{"compound": "bare InAs(110) surface", "system": "reaction Te(C2H5)2(g) → TeC2H5* + C2H5* (dissociative adsorption; TeC2H5 goes to the In atom and C2H5 to the As atom) at two bonded surface atoms (bare In and bare As), slab model with a 1.57 nm² lateral cell", "method": "r2SCAN+rVV10", "length of the newly formed Te-In bond in the product [angstrom]": 2.76, "length of the newly formed C-As bond in the product [angstrom]": 1.99}